Computed values

CaPdCu [Imma, #74] was studied in optPBE-vdW, where its average DOS within approximately ±0.2 eV of the Fermi level equals 0.304 states/eV per atom.
Within rev-vdW-DF2, K2TlTaSe4 [I-42m, #121] (fixed Rb2TlTaSe4 cell) is found to have a computed E_g^dir of 2.072 eV.
AgAu5Zn4 [C2/m] was studied in DFT (LDA), where its average DOS within approximately ±0.4 eV of the Fermi level equals 0.252 states/eV per atom.
Hf2SnS6 [P-3m1] (at 0.5 GPa) was studied in HSE06+D3, where its computed band-gap energy equals 1.93 eV.
KAuCl2 [R-3m, #166] was studied in PET-OMat-S (machine-learned potential), where its lowest ω_opt(Γ) (< 0 if imaginary) equals 73.54 cm⁻¹.
Ag4Au2TaNbSe7S [Pm, #6] was studied in mTASK (remark: doubtful), where its electron effective mass equals 1.83 m₀.
TaV2S6 [R-3] was studied in hybrid DFT (HSE06) (remark: doubtful: it includes the strain energy of another functional's geometry), where its formation enthalpy equals -1.08 eV atom⁻¹.
NiPdAg4 [Pmmm, #47] was studied in hybrid DFT (HSE06), where its formation enthalpy equals 0.09 eV atom⁻¹.
Within DFT-PBEsol, CuGaC4P4 [P-43m, #215] is found to have a static dielectric constant κ of 4.3.
Within DFT-PBEsol, rhombohedral trinickel carbide (+2.4% isotropic strain within the (0001) plane) (remark: without LO-TO splitting) is found to have a top zone-centre optical mode of 696 cm⁻¹.
Within DFT (r2SCAN), Cs2SiCl5Br [I4mm, #107] (remark: doubtful) is found to have a harmonic average of the effective mass of holes over crystal directions of 1.669 m₀.
Within hybrid DFT (HSE06), CaTaIr2Al [I-4m2, #119] is found to have an elastic stiffness coefficient c33 of 235.0 GPa, an elastic stiffness coefficient c44 of 31.29 GPa, a Voigt-Reuss-Hill Poisson ratio ν_VRH of 0.372, a longitudinal wave velocity of the polycrystalline aggregate of 4.294 km s⁻¹, an aggregate shear-wave velocity V_S of 1.940 km s⁻¹ and a Debye temperature from elastic constants of 243.3 K.
Within DFT (LDA), RbScCdF6 [P312] is found to have a computed E_g^dir of 5.041 eV.
SrMgSSe [R3m, #160] was studied in DFT (LDA) (remark: doubtful: it includes the strain energy of another functional's geometry), where its formation enthalpy equals -1.76 eV atom⁻¹.
Cu2HgSiS4 [I-42m, #121] was studied in DFT (r2SCAN), where its ρ_calc equals 5.231 g/cc, its mean nearest-neighbour (NN) spacing equals 2.239 Å, its lattice parameter a equals 5.469 Å, its unit-cell parameter c equals 10.27 Å and its mean S-site bond distance (CN = 4) equals 2.332 Å. In experiments on Cu2HgSiS4 (wurtz-stannite, Pmn21), the density is 5.218 g/cm³ (300 K, X-ray).
CuAlTe2 (copper aluminium ditelluride) [I-42d, #122] (-1.5% isotropic strain within the (100) plane) was studied in hybrid DFT (HSE06), where its computed E_g^dir equals 2.269 eV, its E_strain equals 2.897 meV/atom and its mean in-plane normal stress in the tension-positive convention equals -1.136 GPa. Experiment gives unstrained CuAlTe2 (chalcopyrite, I-42d) a band gap of 2.06 eV (300 K).